Computed values

Within DFT-HSE06, trigonal Ga2Ca2O2Se3 in P-3m1, no. 164 is found to have a magnetic moment of 0.0 μB/atom.